Computed values

Task: estimate the HISS result for interstitial O2 in a-InGaZnO4 (cooling rate 3 K/ps) (remark: a learned potential made the glass; not checked against measurements, and a related check on crystals missed).
Answer: standard deviation over sites beside voids of the transition level (0/-2) 0.23 eV, standard deviation over sites beside voids of the transition level (0/-1) 0.29 eV and standard deviation over sites beside voids of the transition level (-1/-2) 0.25 eV